DFT results

r²SCAN+rVV10 run on hydroxylated α-Al2O3(0001) (15.3 bridging OH nm⁻²), reaction O-H* + (O)2GaEt* → (O)3Ga* + C2H6 (later ligand exchange; following O-H* + GaEt3 → O-GaEt2* + C2H6 and then O-H* + O-GaEt2* → (O)2GaEt* + C2H6; the grafted Ga is bonded to two O and one OH of the surface), 1.37 nm² cell (remark: charges from the smooth valence density) finished: Bader charge on the reacting O atom in the transition state = -1.45 e, Bader charge on the reacting H atom in the transition state = 0.43 e, Bader charge on the reacting Ga atom in the transition state = 1.83 e, Bader charge on the reacting C atom in the transition state = -0.42 e